DFT results

| crystal | space group | system | functional | result |
|---|---|---|---|---|
| Cs₂Cd₃Te₄ | Ibam | temperature: 300 | HSE06 | BTE-calculated κ_latt in the direction of easiest heat flow at 300 K (DFT-HSE06) 0.41 W m⁻¹ K⁻¹; average isotopically pure lattice thermal conductivity at 300 K (BTE, HSE06) 0.35 W m⁻¹ K⁻¹; four-phonon scattering rate normalized to the total rate for heat-carrying phonons at 300 K (BTE at the HSE06 level) 23.7 %; Λ at κ_cum/κ_L = 0.5 (HSE06 phonon BTE, 300 K) 7.7 nm; lattice contribution to the a-axis thermal conductivity at 300 K (HSE06 + BTE) 0.41 W m⁻¹ K⁻¹; HSE06-BTE κ_l ∥ b at 300 K 0.39 W m⁻¹ K⁻¹ |
| ordered GaTe₀.₅Se₀.₅ | R3m | - | vdW-DF3-opt2 | net magnetization 0.00 Bohr magnetons per atom |
| La₂Be₂SiO₇ | P2₁ | - | HSE06 | theoretical energy band gap 6.19 eV |
| AcBiO4 | Cmc21 | - | HSE06 | formation energy per atom -1.96 eV per atom |
| Sc₂GaS₄ | R3̄m | - | r2SCAN | theoretical density 2.76 g cm⁻³; signed distance to the hull of all other phases (positive above) 143 meV/atom |
| Pd₂B₂O₅ | Pmma | (100) surface | r2SCAN | E_surf 0.07 J/m^2 |
| Be8Si3 | Ibam | - | r2SCAN | root-mean-square Fermi speed ⟨v_F²⟩^(1/2) 7.08 10⁵ m/s; plasma energy along the a direction 5.20 eV; ω_p (E ∥ b) 5.03 eV; Drude plasma frequency for E ∥ c 7.69 eV |
| HfGeTe | P4/nmm | - | r2SCAN+D4 | net magnetization 0.00 Bohr magnetons per atom |